Computed values

Q: What does DFT-HSE06 give for Ba5In (space group P4/mmm) (biaxially strained by -1.2% in the (100) plane)?
A: The lowest optical phonon at the zone centre (negative if imaginary) is 21.91 cm⁻¹.